DFT results

formula; symmetry; functional; result
CaRh₃; C2/m; DFT (r2SCAN); "ε2^inter(0.5 eV) 147; ε2^inter(0.75 eV) 74; ε2^inter(1 eV) 54; ε2^inter(1.25 eV) 46; ε2^inter(1.5 eV) 37; ε2^inter(2 eV) 25"
SrPdCuAl; R3m; DFT (r2SCAN); "ε2^inter(3 eV) 4.8; ε2^inter(5 eV) 4.2"
ZrCu₆In₆; Immm; DFT (r2SCAN); "ε2^inter(3 eV) 22; ε2^inter(5 eV) 6.8"
Y₂Sc₂Sn₂C; I4/mmm; DFT (r2SCAN); "ε2^inter(0.5 eV) 21; ε2^inter(0.75 eV) 18; ε2^inter(1 eV) 20; ε2^inter(1.25 eV) 17; ε2^inter(1.5 eV) 18; ε2^inter(2 eV) 20"
NbVCAs; P3̄m1; DFT (r2SCAN); "ε2^inter(0.5 eV) 36; ε2^inter(0.75 eV) 44; ε2^inter(1 eV) 49; ε2^inter(1.25 eV) 34; ε2^inter(1.5 eV) 28; ε2^inter(2 eV) 20"
Ga₃Ge; Pm3̄m; DFT (r2SCAN); "ε2^inter(3 eV) 6.9; ε2^inter(5 eV) 1.3"
Sr2Ca5Sn3N2; Cmmm; DFT (r2SCAN); "ε2^inter(3 eV) 11; ε2^inter(5 eV) 4.8"
Y₂CoCdC; P4/mmm; DFT (r2SCAN); "ε2^inter(3 eV) 11; ε2^inter(5 eV) 4.7"
BaMg₃; Cmcm; DFT (r2SCAN); "ε2^inter(3 eV) 4.1; ε2^inter(5 eV) 1.7"
Y₂ScAl₂; P4/mbm; DFT (r2SCAN); "ε2^inter(0.5 eV) 57; ε2^inter(0.75 eV) 57; ε2^inter(1 eV) 51; ε2^inter(1.25 eV) 31; ε2^inter(1.5 eV) 17; ε2^inter(2 eV) 9.1"
Y₃InO; P6₃/mmc; DFT (r2SCAN); "ε2^inter(3 eV) 7.5; ε2^inter(5 eV) 5.9"
Sb₃Se₄; C2/m; r2SCAN+rVV10; "ε2^inter(3 eV) 21; ε2^inter(5 eV) 4.1"
Ti2Pd8Zn; C2/m; DFT (r2SCAN); "ε2^inter(3 eV) 19; ε2^inter(5 eV) 6.3"
W₂Ru₃Os₃; Pm; DFT (r2SCAN); "ε2^inter(3 eV) 35; ε2^inter(5 eV) 16"
Sr₂Pt₆GaB; R3̄m; DFT (r2SCAN); "ε2^inter(3 eV) 11; ε2^inter(5 eV) 5.3"
BaGa₂Sb₂; R3̄m; r2SCAN+rVV10; "ε2^inter(3 eV) 20; ε2^inter(5 eV) 8.3"
Sc₂MnFe₃; P6₃/mmc; DFT (r2SCAN); "ε2^inter(0.5 eV) 99; ε2^inter(0.75 eV) 60; ε2^inter(1 eV) 35; ε2^inter(1.25 eV) 30; ε2^inter(1.5 eV) 27; ε2^inter(2 eV) 22"
Y₄BiSbSe₂; P2/m; r2SCAN+rVV10; "ε2^inter(0.5 eV) 19; ε2^inter(0.75 eV) 8.6; ε2^inter(1 eV) 4.8; ε2^inter(1.25 eV) 4.9; ε2^inter(1.5 eV) 4.8; ε2^inter(2 eV) 6.2"
Ti₂Nb₂Rh; I4/mmm; DFT (r2SCAN); "ε2^inter(0.5 eV) 82; ε2^inter(0.75 eV) 74; ε2^inter(1 eV) 60; ε2^inter(1.25 eV) 56; ε2^inter(1.5 eV) 41; ε2^inter(2 eV) 25"
ordered Ni₃As₀.₅P₀.₅; Amm2; DFT (r2SCAN); "ε2^inter(0.5 eV) 63; ε2^inter(0.75 eV) 40; ε2^inter(1 eV) 31; ε2^inter(1.25 eV) 25; ε2^inter(1.5 eV) 21; ε2^inter(2 eV) 16"
Nb₅SnB₂; I4/mcm; DFT (r2SCAN); "ε2^inter(3 eV) 16; ε2^inter(5 eV) 12"
Sc₃RhGa₃; C2/m; DFT (r2SCAN); "ε2^inter(0.5 eV) 62; ε2^inter(0.75 eV) 44; ε2^inter(1 eV) 34; ε2^inter(1.25 eV) 32; ε2^inter(1.5 eV) 23; ε2^inter(2 eV) 16"
V₂W₂Mo₅; P1̄; DFT (r2SCAN); "ε2^inter(0.5 eV) 48; ε2^inter(0.75 eV) 36; ε2^inter(1 eV) 40; ε2^inter(1.25 eV) 38; ε2^inter(1.5 eV) 35; ε2^inter(2 eV) 26"
ScPd₂Cu; Fm3̄m; DFT (r2SCAN); "ε2^inter(0.5 eV) 44; ε2^inter(0.75 eV) 23; ε2^inter(1 eV) 16; ε2^inter(1.25 eV) 11; ε2^inter(1.5 eV) 8.2; ε2^inter(2 eV) 12"
Mg2ZnGa8; P4/mmm; DFT (r2SCAN); "ε2^inter(3 eV) 8.7; ε2^inter(5 eV) 2.0"
Nb2Ga3Al3; P-4m2; DFT (r2SCAN); "ε2^inter(0.5 eV) 10; ε2^inter(0.75 eV) 10; ε2^inter(1 eV) 11; ε2^inter(1.25 eV) 12; ε2^inter(1.5 eV) 21; ε2^inter(2 eV) 23"
MgPdGa2; Cmcm; DFT (r2SCAN); "ε2^inter(0.5 eV) 81; ε2^inter(0.75 eV) 49; ε2^inter(1 eV) 33; ε2^inter(1.25 eV) 26; ε2^inter(1.5 eV) 21; ε2^inter(2 eV) 13"
Pd2HfGa; Pmmn; DFT (r2SCAN); "ε2^inter(3 eV) 15; ε2^inter(5 eV) 11"
La₂Cu₃GaGe₄; P4̄m2; DFT (r2SCAN); "ε2^inter(3 eV) 16; ε2^inter(5 eV) 9.3"
Rh₅SnB₂; Immm; DFT (r2SCAN); "ε2^inter(0.5 eV) 88; ε2^inter(0.75 eV) 58; ε2^inter(1 eV) 40; ε2^inter(1.25 eV) 37; ε2^inter(1.5 eV) 31; ε2^inter(2 eV) 21"
Y5Sn3; P63/mcm; DFT (r2SCAN); "ε2^inter(0.5 eV) 22; ε2^inter(0.75 eV) 18; ε2^inter(1 eV) 17; ε2^inter(1.25 eV) 17; ε2^inter(1.5 eV) 21; ε2^inter(2 eV) 19"
CaAg2In2; C2/m; DFT (r2SCAN); "ε2^inter(3 eV) 10; ε2^inter(5 eV) 3.6"